r²SCAN gives the metal atom (of those within 4 Å) whose 1s level changes most at interstitial H (charge +1) in amorphous In-Ga-Zn oxide (In:Ga:Zn = 1:1:2) (remark: such values missed their lab check, which had only other elements; a learned potential made the glass; some sites include a lasting rearrangement of the glass) an average magnitude of C_Q = e²qQ/h for ¹¹⁵In over 4 sites where the species is In of 175 MHz, a minimum magnitude of the ¹¹⁵In quadrupolar coupling constant C_Q over 4 In sites of 112 MHz, a largest absolute ¹¹⁵In quadrupole coupling constant C_Q among 4 sites where the atom is In of 228 MHz and a site-to-site variation in the absolute ¹¹⁵In quadrupole coupling constant C_Q (1σ, 4 indium sites) of 58 MHz. LAK on r²SCAN geometries gives a metal with a share of the trapped electrons at interstitial H (charge -1; with two electrons trapped on metals) in amorphous 3:1:1 indium-gallium-zinc oxide (remark: such values missed their lab check, which had only other elements; a learned potential made the glass; most sites may ionize in a larger cell; most sites include a lasting rearrangement of the glass; most sites are probably less stable than at charge +1) a ¹¹⁵In C_Q magnitude (mean of the 5 sites with 5 O neighbors) of 184 MHz. LAK on r²SCAN geometries predicts that a metal with a share of the trapped electrons at an O vacancy holding one H (charge -1; with two electrons trapped on metals) in amorphous InGaZnO4 (remark: such values missed their lab check, which had only other elements; a learned potential made the glass; some sites may ionize in a larger cell; some sites aren't minima in HSE06; some sites include a lasting rearrangement of the glass; most sites are probably less stable than at charge +1) has a ¹¹⁵In C_Q magnitude (mean of the 5 sites with 5 O neighbors) of 249 MHz. HSE06 on r²SCAN geometries gives a metal with a share of the trapped electrons at interstitial H (charge -1; with two electrons trapped on metals) in amorphous 5:1:3 indium-gallium-zinc oxide (remark: such values missed their lab check, which had only other elements; a learned potential made the glass; most sites may ionize in a larger cell; some sites aren't minima in HSE06; most sites include a lasting rearrangement of the glass; most sites are probably less stable than at charge +1) an average magnitude of C_Q = e²qQ/h for ¹¹⁵In over 21 sites where the species is In of 256 MHz, a minimum magnitude of the ¹¹⁵In quadrupolar coupling constant C_Q over 21 In sites of 132 MHz, a largest absolute ¹¹⁵In quadrupole coupling constant C_Q among 21 sites where the atom is In of 453 MHz, a site-to-site variation in the absolute ¹¹⁵In quadrupole coupling constant C_Q (1σ, 21 indium sites) of 78 MHz, a ¹¹⁵In C_Q magnitude (mean of the 4 sites with 3 O neighbors) of 341 MHz and a ¹¹⁵In C_Q magnitude (mean of the 12 sites with 4 O neighbors) of 242 MHz. r²SCAN gives the nearest metal to an H on metal at interstitial H (charge -1) in amorphous 2:1:1 indium-gallium-zinc oxide (remark: such values missed their lab check, which had only other elements; a learned potential made the glass; some sites include a lasting rearrangement of the glass; most sites probably have a lower form) an average magnitude of C_Q = e²qQ/h for ¹¹⁵In over 10 sites where the species is In of 244 MHz, a minimum magnitude of the ¹¹⁵In quadrupolar coupling constant C_Q over 10 In sites of 150 MHz, a largest absolute ¹¹⁵In quadrupole coupling constant C_Q among 10 sites where the atom is In of 398 MHz, a site-to-site variation in the absolute ¹¹⁵In quadrupole coupling constant C_Q (1σ, 10 indium sites) of 72 MHz, a size of the quadrupole coupling C_Q of ¹¹⁵In (mean over the 3 sites where it's bonded to 4 O and 1 H) of 256 MHz and a size of the quadrupole coupling C_Q of ¹¹⁵In (mean over the 6 sites where it's bonded to 5 O and 1 H) of 245 MHz. r²SCAN gives a metal with a share of the trapped electrons at an O vacancy (charge 0) in amorphous In-Zn oxide (In:Zn = 2:1) (remark: such values missed their lab check, which had only other elements; a learned potential made the glass; some sites may ionize in a larger cell) an average magnitude of C_Q = e²qQ/h for ¹¹⁵In over 7 sites where the species is In of 196 MHz, a minimum magnitude of the ¹¹⁵In quadrupolar coupling constant C_Q over 7 In sites of 132 MHz, a largest absolute ¹¹⁵In quadrupole coupling constant C_Q among 7 sites where the atom is In of 245 MHz and a site-to-site variation in the absolute ¹¹⁵In quadrupole coupling constant C_Q (1σ, 7 indium sites) of 45 MHz. r²SCAN gives the metal atom (of those within 4 Å) whose 1s level changes most at interstitial H (charge +1) in amorphous 4:1:1 indium-gallium-zinc oxide (remark: such values missed their lab check, which had only other elements; a learned potential made the glass; some sites aren't minima in HSE06; some sites include a lasting rearrangement of the glass) an average magnitude of C_Q = e²qQ/h for ¹¹⁵In over 13 sites where the species is In of 203 MHz, a minimum magnitude of the ¹¹⁵In quadrupolar coupling constant C_Q over 13 In sites of 79 MHz, a largest absolute ¹¹⁵In quadrupole coupling constant C_Q among 13 sites where the atom is In of 321 MHz, a site-to-site variation in the absolute ¹¹⁵In quadrupole coupling constant C_Q (1σ, 13 indium sites) of 80 MHz, a ¹¹⁵In C_Q magnitude (mean of the 6 sites with 5 O neighbors) of 237 MHz and a ¹¹⁵In C_Q magnitude (mean of the 7 sites with 6 O neighbors) of 174 MHz. r²SCAN gives a metal with a share of the trapped electrons at interstitial H (charge -1; with two electrons trapped on metals) in amorphous In-Ga-Zn oxide (In:Ga:Zn = 1:1:4) (remark: such values missed their lab check, which had only other elements; a learned potential made the glass; some sites may ionize in a larger cell; some sites aren't minima in HSE06; some sites include a lasting rearrangement of the glass; most sites are probably less stable than at charge +1) an average magnitude of C_Q = e²qQ/h for ¹¹⁵In over 16 sites where the species is In of 301 MHz, a minimum magnitude of the ¹¹⁵In quadrupolar coupling constant C_Q over 16 In sites of 165 MHz, a largest absolute ¹¹⁵In quadrupole coupling constant C_Q among 16 sites where the atom is In of 469 MHz, a site-to-site variation in the absolute ¹¹⁵In quadrupole coupling constant C_Q (1σ, 16 indium sites) of 101 MHz, a ¹¹⁵In C_Q magnitude (mean of the 8 sites with 3 O neighbors) of 329 MHz and a ¹¹⁵In C_Q magnitude (mean of the 7 sites with 4 O neighbors) of 283 MHz. LAK on r²SCAN geometries gives the nearest metal to an H on metal at an O vacancy holding one H (charge +1) in amorphous 10:1:1 indium-gallium-zinc oxide (remark: such values missed their lab check, which had only other elements; a learned potential made the glass) an average magnitude of C_Q = e²qQ/h for ¹¹⁵In over 11 sites where the species is In of 169 MHz, a minimum magnitude of the ¹¹⁵In quadrupolar coupling constant C_Q over 11 In sites of 61 MHz, a largest absolute ¹¹⁵In quadrupole coupling constant C_Q among 11 sites where the atom is In of 317 MHz, a site-to-site variation in the absolute ¹¹⁵In quadrupole coupling constant C_Q (1σ, 11 indium sites) of 81 MHz, a size of the quadrupole coupling C_Q of ¹¹⁵In (mean over the 7 sites where it's bonded to 4 O and 1 H) of 192 MHz and a size of the quadrupole coupling C_Q of ¹¹⁵In (mean over the 3 sites where it's bonded to 5 O and 1 H) of 151 MHz. HSE06 on r²SCAN geometries gives a metal with a share of the trapped electrons at interstitial H (charge -1; with two electrons trapped on metals) in amorphous 1:2:1 indium-gallium-zinc oxide (remark: such values missed their lab check, which had only other elements; a learned potential made the glass; some sites may ionize in a larger cell; most sites include a lasting rearrangement of the glass; most sites are probably less stable than at charge +1) an average magnitude of C_Q = e²qQ/h for ¹¹⁵In over 14 sites where the species is In of 348 MHz, a minimum magnitude of the ¹¹⁵In quadrupolar coupling constant C_Q over 14 In sites of 221 MHz, a largest absolute ¹¹⁵In quadrupole coupling constant C_Q among 14 sites where the atom is In of 478 MHz, a site-to-site variation in the absolute ¹¹⁵In quadrupole coupling constant C_Q (1σ, 14 indium sites) of 73 MHz, a ¹¹⁵In C_Q magnitude (mean of the 5 sites with 3 O neighbors) of 393 MHz and a ¹¹⁵In C_Q magnitude (mean of the 7 sites with 4 O neighbors) of 328 MHz. r²SCAN gives the nearest metal to an H on metal at an O vacancy holding two H (charge 0) in amorphous 3:1:2 indium-gallium-zinc oxide (remark: such values missed their lab check, which had only other elements; a learned potential made the glass; some sites include a lasting rearrangement of the glass) an average magnitude of C_Q = e²qQ/h for ¹¹⁵In over 5 sites where the species is In of 189 MHz, a minimum magnitude of the ¹¹⁵In quadrupolar coupling constant C_Q over 5 In sites of 103 MHz, a largest absolute ¹¹⁵In quadrupole coupling constant C_Q among 5 sites where the atom is In of 283 MHz and a site-to-site variation in the absolute ¹¹⁵In quadrupole coupling constant C_Q (1σ, 5 indium sites) of 69 MHz. r²SCAN gives the nearest metal to an H on metal at interstitial H (charge -1) in amorphous In-Ga oxide (In:Ga = 1:1) (remark: such values missed their lab check, which had only other elements; a learned potential made the glass; some sites include a lasting rearrangement of the glass; most sites probably have a lower form) an average magnitude of C_Q = e²qQ/h for ¹¹⁵In over 6 sites where the species is In of 265 MHz, a minimum magnitude of the ¹¹⁵In quadrupolar coupling constant C_Q over 6 In sites of 174 MHz, a largest absolute ¹¹⁵In quadrupole coupling constant C_Q among 6 sites where the atom is In of 406 MHz and a site-to-site variation in the absolute ¹¹⁵In quadrupole coupling constant C_Q (1σ, 6 indium sites) of 93 MHz. LAK on r²SCAN geometries gives a metal with a share of the trapped electrons at interstitial H (charge -1; with two electrons trapped on metals) in amorphous 2:2:1 indium-gallium-zinc oxide (remark: such values missed their lab check, which had only other elements; a learned potential made the glass; some sites may ionize in a larger cell; some sites aren't minima in HSE06; some sites include a lasting rearrangement of the glass; most sites are probably less stable than at charge +1) a ¹¹⁵In C_Q magnitude (mean of the 11 sites with 5 O neighbors) of 228 MHz. r²SCAN predicts that the metal atom (of those within 4 Å) whose 1s level changes most at an O vacancy (charge +2) in amorphous In-Zn oxide (In:Zn = 5:1) (remark: such values missed their lab check, which had only other elements; a learned potential made the glass; some sites aren't minima in HSE06; some sites include a lasting rearrangement of the glass) has an average magnitude of C_Q = e²qQ/h for ¹¹⁵In over 7 sites where the species is In of 268 MHz, a minimum magnitude of the ¹¹⁵In quadrupolar coupling constant C_Q over 7 In sites of 143 MHz, a largest absolute ¹¹⁵In quadrupole coupling constant C_Q among 7 sites where the atom is In of 498 MHz and a site-to-site variation in the absolute ¹¹⁵In quadrupole coupling constant C_Q (1σ, 7 indium sites) of 112 MHz. LAK on r²SCAN geometries predicts that a metal with a share of the trapped electrons at an O vacancy (charge 0) in amorphous InGaO_x (In/Ga = 1/2) (remark: such values missed their lab check, which had only other elements; a learned potential made the glass; some sites include a lasting rearrangement of the glass) has an average magnitude of C_Q = e²qQ/h for ¹¹⁵In over 8 sites where the species is In of 329 MHz, a minimum magnitude of the ¹¹⁵In quadrupolar coupling constant C_Q over 8 In sites of 113 MHz, a largest absolute ¹¹⁵In quadrupole coupling constant C_Q among 8 sites where the atom is In of 493 MHz, a site-to-site variation in the absolute ¹¹⁵In quadrupole coupling constant C_Q (1σ, 8 indium sites) of 124 MHz, a ¹¹⁵In C_Q magnitude (mean of the 3 sites with 3 O neighbors) of 406 MHz and a ¹¹⁵In C_Q magnitude (mean of the 4 sites with 4 O neighbors) of 285 MHz. HSE06 on r²SCAN geometries gives a metal with a share of the trapped electrons at an O vacancy holding one H (charge -1; with two electrons trapped on metals) in amorphous In-Ga-Zn oxide (In:Ga:Zn = 4:2:3) (remark: such values missed their lab check, which had only other elements; a learned potential made the glass; most sites may ionize in a larger cell; some sites include a lasting rearrangement of the glass; most sites are probably less stable than at charge +1) a ¹¹⁵In C_Q magnitude (mean of the 7 sites with 4 O neighbors) of 250 MHz.